Simulation summary

* elementary step H2O2_ad → 2 OH_ad on Ir(111) with a Cl precoverage of 7.8 × 10¹⁴ atoms/cm², in-plane cell area 1.03 nm²: harmonic transition-state theory on optB88-vdW//rev-vdW-DF2 (remark: the same calculation in rev-vdW-DF2 missed its lab check on clean surfaces' barriers; the saddle has no imaginary mode on a rigid slab; the layer rearranges into a higher form than its reference, and a lower one may exist; the search may have missed a lower arrangement of the layer; any barrier to entering the layer is left out; the saddle is mainly another motion than the bond's breaking) log10 of the reaction probability per collision from the gas (300 °C, if the layer doesn't block it) -0.4
* reaction Ru(cymene)(chd)* → Ru(cyclo[C(CH(CH3)2)CHCHC(CH2)CHCH])(chd)* + H* on Ru(0001) precovered with 5.0 O per nm², 1.59 nm² cell, chd: 1,3-cyclohexadiene, cymene: p-cymene: harmonic transition-state theory on rev-vdW-DF2 (remark: this method missed its lab check on clean surfaces' barriers; any barrier to entering the layer is left out; may be too fast, as any rise to the separated fragments isn't counted) log10 of the reaction probability per collision from the gas (300 °C, if the layer doesn't block it) 0.0
* the reaction Si2H6* → SiH3SiH2* + H* on Ni/Si-terminated NiSi(111) precovered with 1.9 dmap per nm², 1.54 nm² cell, dmap: 1-dimethylamino-2-propoxide: harmonic transition-state theory on optB88-vdW//rev-vdW-DF2 (remark: the same calculation in rev-vdW-DF2 missed its lab check on clean surfaces' barriers; the layer has a lower arrangement that the search missed; the surface itself rearranges) log10 of the reaction probability per collision from the gas (300 °C, if the layer doesn't block it) -1.2
* HCHO* → HCO* + H* on Mo(110) precovered with 10.7 O/nm², in-plane cell area 1.12 nm²: harmonic transition-state theory on RPBE//rev-vdW-DF2 (remark: the layer has a lower arrangement that the search missed; any barrier to entering the layer is left out) log10 of the reaction probability per collision from the gas (300 °C, if the layer doesn't block it) -1.8